- Ir2Ag3PtNi2Al8 [Amm2, No. 38]: DFT (PBEsol) formation energy from the elements -0.52 eV/atom
- B1 ZnO, sodium at the zinc position, on 1 of 27 sublattice sites: PBE0-1/3 calculated energy of the lowest unoccupied state relative to the highest occupied state 0.000 eV, maximum spin magnetic moment on a single atom 0.119 Bohr magnetons
- Sr3RhN3(0001) [P6_3/m, No. 176], 13.1 Å thick: HISS (remark: doubtful) calculated Eg (direct) 0.425 eV
- Fe2Ir3Zn(110) [P4/mmm, No. 123], 3.8 Å thick: HSE06 hybrid DFT net magnetization 1.38 μ_B/atom
- triclinic CuWO4(110) [P-1, No. 2], 10.3 Å thick: HISS (remark: not the ground state; doubtful: this k-mesh is coarse for a metal) EA 4.75 eV
- monoclinic Ba2BiTaO6, germanium at the tantalum position, on 1 of 4 sublattice sites: DFT (PBEsol) (remark: doubtful: the moment doesn't fit the electron count, so bands are partly filled on this k-mesh) total spin moment per cell 0.624 Bohr magnetons, maximum spin magnetic moment on a single atom 0.032 Bohr magnetons
- ordered Sc2Te2.75Se0.25 [C2, No. 5]: HSE06 hybrid DFT average distance from Te to its 4 nearest neighbors 2.921 angstrom, average distance from Se to its 4 nearest neighbors 2.745 angstrom
- tavorite-type LiNiSO4F: r2SCAN meta-GGA lattice constant a 5.113 angstrom, b lattice parameter 5.360 angstrom, length of lattice vector c 7.132 angstrom
- SrSc4Zn5 [P4/mmm, No. 123]: r2SCAN+SOC D(E) averaged from about 0.2 eV below to about 0.2 eV above EF 0.704 states/eV per atom
- Sc2NS(11-20) [P6_3/mmc, No. 194], 8.3 Å thick: DFT (PBEsol) E_vac − EF 3.00 eV
- La2Zn3Al6 [P-62m, No. 189]: DFT (PBEsol) (remark: without LO-TO splitting) top zone-centre optical mode 401 cm⁻¹
- Ga3Bi [P6_3/mmc, No. 194]: DFT (PBEsol) lattice constant a 6.612 angstrom, length of lattice vector c 4.614 angstrom